kinetic Monte Carlo on the mean of r²SCAN and BEEF-vdW gives oxygen on Rh(111), after 5 L of O2 at 300 K a θ_O of 0.33 ML.
kinetic Monte Carlo on the mean of r²SCAN and BEEF-vdW predicts that O adsorbed on monolayer Ru on Pt(111) after exposure to 30 L of O2 at 200 K has a θ_O of 0.89 ML.
kinetic Monte Carlo on r²SCAN (our DFT code) gives oxygen on Nb(110), after 2 L of O2 at 600 K a θ_O of 0.076 ML.
kinetic Monte Carlo on the mean of r²SCAN and BEEF-vdW gives oxygen on a monolayer of Rh on Ir(111), after 1000 L of O2 at 250 K a θ_O of 0.51 ML.
kinetic Monte Carlo on PET-MAD (a learned potential) gives oxygen adsorbed on Ag(111) after dosing 300 L O2 at 600 K a θ_O of 0.23 ML.
kinetic Monte Carlo on r²SCAN (VASP) predicts that oxygen on W(110), after 1 L of O2 at 350 K has a θ_O of 0.031 ML.
kinetic Monte Carlo on BEEF-vdW (Quantum ESPRESSO) gives oxygen adsorbed on Os(0001) after dosing 1000 L O2 at 250 K a θ_O of 0.70 ML.
kinetic Monte Carlo on PET-MAD (a learned potential) predicts that O adsorbed on monolayer Pt on Ir(111) after exposure to 2 L of O2 at 450 K has a θ_O of 0.39 ML.
kinetic Monte Carlo on PET-MAD (a learned potential) gives oxygen adsorbed on Ru(0001) after dosing 8 L O2 at 400 K a θ_O of 0.68 ML.
kinetic Monte Carlo on PET-MAD (a learned potential) predicts that O adsorbed on monolayer Pd on Au(111) after exposure to 300 L of O2 at 600 K has a θ_O of 0.66 ML.
kinetic Monte Carlo on PET-MAD (a learned potential) predicts that oxygen adsorbed on Ir(111) after dosing 1000 L O2 at 400 K has a θ_O of 0.67 ML.
kinetic Monte Carlo on r²SCAN (VASP) predicts that O adsorbed on monolayer Rh on Pt(111) after exposure to 1000 L of O2 at 250 K has a θ_O of 0.68 ML.
kinetic Monte Carlo on PET-MAD (a learned potential) predicts that oxygen adsorbed on Mo(110) after dosing 10 L O2 at 450 K has a θ_O of 0.72 ML.
kinetic Monte Carlo on BEEF-vdW (Quantum ESPRESSO) gives oxygen on Co(0001), after 3 L of O2 at 300 K a θ_O of 0.33 ML.
kinetic Monte Carlo on the mean of r²SCAN and BEEF-vdW predicts that oxygen on Pt(111) at +2% strain, after 1000 L of O2 at 250 K has a θ_O of 0.25 ML.
kinetic Monte Carlo on PET-MAD (a learned potential) predicts that oxygen on Zr(0001), after 100 L of O2 at 300 K has a θ_O of 0.91 ML.